- hexagonal Ba3ScTe5 [No. 193]: r²SCAN ratio of the second-greatest to the greatest of the three principal plasma energies 0.04, share of sunlight that a flat surface absorbs 67 %, transmittance of daylight through a film 10 nm thick 63 %, plasmonic quality −ε1/ε2 at 633 nm 0.00, reflectance at 633 nm 23 %, contrast of the reflectance between polarisations at 633 nm 17 points
- monoclinic O6Ti3V2 [No. 12], wavelength: 633, thickness: 10: r²SCAN (remark: only rough, in a semimetal) ratio of the second-greatest to the greatest of the three principal plasma energies 0.65
- Ni2RhIr2 [Cmcm]: r²SCAN ratio of the second-greatest to the greatest of the three principal plasma energies 0.92, share of sunlight that a flat surface absorbs 27 %, transmittance of daylight through a film 10 nm thick 12 %, plasmonic quality −ε1/ε2 at 633 nm 0.48, reflectance at 633 nm 71 %, contrast of the reflectance between polarisations at 633 nm 4 points
- orthorhombic Li3Mg3PPd3Si2 [No. 44]: r²SCAN ratio of the second-greatest to the greatest of the three principal plasma energies 0.92, share of sunlight that a flat surface absorbs 50 %, transmittance of daylight through a film 10 nm thick 56 %, plasmonic quality −ε1/ε2 at 633 nm 0.00, reflectance at 633 nm 21 %, contrast of the reflectance between polarisations at 633 nm 4 points
- NiAs-type scandium monotelluride: r²SCAN+rVV10 ratio of the second-greatest to the greatest of the three principal plasma energies 0.71, share of sunlight that a flat surface absorbs 58 %, transmittance of daylight through a film 10 nm thick 63 %, plasmonic quality −ε1/ε2 at 1064 nm 0.36, reflectance at 1064 nm 58 %, contrast of the reflectance between polarisations at 1064 nm 1 points
- tetragonal N5Ta4 [No. 87]: r²SCAN ratio of the second-greatest to the greatest of the three principal plasma energies 0.36, transmittance of daylight through a film 200 nm thick 0.00 %, plasmonic quality −ε1/ε2 at 555 nm 0.30, reflectance at 555 nm 66 %, contrast of the reflectance between polarisations at 555 nm 8 points
- rhombohedral Ca2SbSe7Y6 [No. 166]: r²SCAN ratio of the second-greatest to the greatest of the three principal plasma energies 1, share of sunlight that a flat surface absorbs 52 %, transmittance of daylight through a film 200 nm thick 1 %, plasmonic quality −ε1/ε2 at 555 nm 0.00, reflectance at 555 nm 20 %, contrast of the reflectance between polarisations at 555 nm 13 points
- Hg5Te4Se [R3m]: r²SCAN+rVV10 (remark: only rough, in a semimetal) ratio of the second-greatest to the greatest of the three principal plasma energies 1
- hexagonal InNa3Pt [No. 187]: r²SCAN ratio of the second-greatest to the greatest of the three principal plasma energies 1, share of sunlight that a flat surface absorbs 28 %, transmittance of daylight through a film 10 nm thick 60 %, plasmonic quality −ε1/ε2 at 633 nm 1.96, reflectance at 633 nm 76 %, contrast of the reflectance between polarisations at 633 nm 14 points
- tetragonal Ag3Mg4 [No. 139]: r²SCAN ratio of the second-greatest to the greatest of the three principal plasma energies 1, share of sunlight that a flat surface absorbs 20 %, transmittance of daylight through a film 200 nm thick 0.00 %, plasmonic quality −ε1/ε2 at 555 nm 1.73, reflectance at 555 nm 81 %, contrast of the reflectance between polarisations at 555 nm 1 points
- CuGeAsSe [R3m]: r²SCAN ratio of the second-greatest to the greatest of the three principal plasma energies 1, share of sunlight that a flat surface absorbs 65 %, transmittance of daylight through a film 200 nm thick 1 %, plasmonic quality −ε1/ε2 at 555 nm 0.00, reflectance at 555 nm 34 %, contrast of the reflectance between polarisations at 555 nm 3 points
- tetragonal Al4Cu [No. 139]: r²SCAN ratio of the second-greatest to the greatest of the three principal plasma energies 1, share of sunlight that a flat surface absorbs 15 %, transmittance of daylight through a film 10 nm thick 8 %, plasmonic quality −ε1/ε2 at 350 nm 2.76, reflectance at 350 nm 86 %, contrast of the reflectance between polarisations at 350 nm 2 points
- orthorhombic CsCuMgTe3 [No. 63]: r²SCAN ratio of the second-greatest to the greatest of the three principal plasma energies 0.14, share of sunlight that a flat surface absorbs 61 %, plasmonic quality −ε1/ε2 at 1550 nm 3.36, reflectance at 1550 nm 43 %, contrast of the reflectance between polarisations at 1550 nm 84 points
- orthorhombic CdPr2Sn4 [No. 62]: r²SCAN ratio of the second-greatest to the greatest of the three principal plasma energies 0.92, share of sunlight that a flat surface absorbs 39 %, transmittance of daylight through a film 10 nm thick 20 %, plasmonic quality −ε1/ε2 at 633 nm 0.10, reflectance at 633 nm 59 %, contrast of the reflectance between polarisations at 633 nm 4 points
- orthorhombic Ca2Si5Y [No. 38]: r²SCAN+rVV10 ratio of the second-greatest to the greatest of the three principal plasma energies 0.74, share of sunlight that a flat surface absorbs 49 %, transmittance of daylight through a film 10 nm thick 21 %, plasmonic quality −ε1/ε2 at 633 nm 0.00, reflectance at 633 nm 52 %, contrast of the reflectance between polarisations at 633 nm 6 points
- orthorhombic Ag3Br [No. 51]: r²SCAN ratio of the second-greatest to the greatest of the three principal plasma energies 0.73, share of sunlight that a flat surface absorbs 53 %, transmittance of daylight through a film 10 nm thick 43 %, plasmonic quality −ε1/ε2 at 633 nm 0.00, reflectance at 633 nm 36 %, contrast of the reflectance between polarisations at 633 nm 26 points
- orthorhombic H2Ta3 [No. 66]: r²SCAN+rVV10 ratio of the second-greatest to the greatest of the three principal plasma energies 0.94, share of sunlight that a flat surface absorbs 43 %, transmittance of daylight through a film 10 nm thick 22 %, plasmonic quality −ε1/ε2 at 633 nm 0.00, reflectance at 633 nm 54 %, contrast of the reflectance between polarisations at 633 nm 3 points
- monoclinic tantalum diarsenide (TaAs2) [No. 12]: r²SCAN+rVV10 (remark: only rough, in a semimetal) ratio of the second-greatest to the greatest of the three principal plasma energies 0.95
- tetragonal S3Y4Zn [No. 139]: r²SCAN ratio of the second-greatest to the greatest of the three principal plasma energies 0.89, share of sunlight that a flat surface absorbs 53 %, transmittance of daylight through a film 200 nm thick 0.00 %, plasmonic quality −ε1/ε2 at 555 nm 0.00, reflectance at 555 nm 39 %, contrast of the reflectance between polarisations at 555 nm 10 points
- famatinite (Cu3S4Sb): r²SCAN (remark: only rough, in a semimetal) ratio of the second-greatest to the greatest of the three principal plasma energies 1
- Sn2NbSe2 [P63/mmc]: r²SCAN ratio of the second-greatest to the greatest of the three principal plasma energies 1, share of sunlight that a flat surface absorbs 35 %, transmittance of daylight through a film 10 nm thick 33 %, plasmonic quality −ε1/ε2 at 633 nm 0.42, reflectance at 633 nm 62 %, contrast of the reflectance between polarisations at 633 nm 16 points
- NdScTe2 [R-3m]: r²SCAN ratio of the second-greatest to the greatest of the three principal plasma energies 0.97, share of sunlight that a flat surface absorbs 48 %, transmittance of daylight through a film 10 nm thick 78 %, plasmonic quality −ε1/ε2 at 633 nm 0.33, reflectance at 633 nm 33 %, contrast of the reflectance between polarisations at 633 nm 5 points
- orthorhombic O6SrTa3 [No. 71]: r²SCAN (remark: only rough, in a semimetal) ratio of the second-greatest to the greatest of the three principal plasma energies 0.63
- α-ThSi2-type lanthanum disilicide: r²SCAN ratio of the second-greatest to the greatest of the three principal plasma energies 1, share of sunlight that a flat surface absorbs 40 %, transmittance of daylight through a film 10 nm thick 28 %, plasmonic quality −ε1/ε2 at 633 nm 0.19, reflectance at 633 nm 55 %, contrast of the reflectance between polarisations at 633 nm 8 points
- hexagonal S2SnTa [No. 194]: r²SCAN+rVV10 ratio of the second-greatest to the greatest of the three principal plasma energies 1, share of sunlight that a flat surface absorbs 48 %, transmittance of daylight through a film 10 nm thick 49 %, plasmonic quality −ε1/ε2 at 633 nm 0.23, reflectance at 633 nm 51 %, contrast of the reflectance between polarisations at 633 nm 20 points
- cubic C4ScTa3 [No. 221]: r²SCAN ratio of the second-greatest to the greatest of the three principal plasma energies 1, share of sunlight that a flat surface absorbs 44 %, transmittance of daylight through a film 10 nm thick 48 %, plasmonic quality −ε1/ε2 at 633 nm 0.00, reflectance at 633 nm 32 %, contrast of the reflectance between polarisations at 633 nm 0 points
- trigonal AuIn2La3 [No. 164]: r²SCAN ratio of the second-greatest to the greatest of the three principal plasma energies 1, share of sunlight that a flat surface absorbs 41 %, transmittance of daylight through a film 10 nm thick 23 %, plasmonic quality −ε1/ε2 at 633 nm 0.07, reflectance at 633 nm 54 %, contrast of the reflectance between polarisations at 633 nm 2 points
- Li2B [Cmcm]: r²SCAN ratio of the second-greatest to the greatest of the three principal plasma energies 0.60, share of sunlight that a flat surface absorbs 45 %, transmittance of daylight through a film 10 nm thick 48 %, plasmonic quality −ε1/ε2 at 633 nm 0.81, reflectance at 633 nm 58 %, contrast of the reflectance between polarisations at 633 nm 42 points
- tetragonal MgRuSn4 [No. 140]: r²SCAN ratio of the second-greatest to the greatest of the three principal plasma energies 0.45, share of sunlight that a flat surface absorbs 42 %, transmittance of daylight through a film 10 nm thick 15 %, plasmonic quality −ε1/ε2 at 633 nm 0.00, reflectance at 633 nm 60 %, contrast of the reflectance between polarisations at 633 nm 13 points
- hexagonal titanium(II) selenide (TiSe) [No. 187]: r²SCAN+D4 (remark: only rough, in a semimetal) ratio of the second-greatest to the greatest of the three principal plasma energies 0.88
- tetragonal NbOs4RhSc4 [No. 83]: r²SCAN ratio of the second-greatest to the greatest of the three principal plasma energies 0.84, share of sunlight that a flat surface absorbs 45 %, transmittance of daylight through a film 10 nm thick 21 %, plasmonic quality −ε1/ε2 at 633 nm 0.00, reflectance at 633 nm 51 %, contrast of the reflectance between polarisations at 633 nm 5 points
- vanadium(IV) oxide(B): r²SCAN ratio of the second-greatest to the greatest of the three principal plasma energies 0.34, share of sunlight that a flat surface absorbs 73 %, transmittance of daylight through a film 10 nm thick 78 %, plasmonic quality −ε1/ε2 at 633 nm 0.00, reflectance at 633 nm 19 %, contrast of the reflectance between polarisations at 633 nm 27 points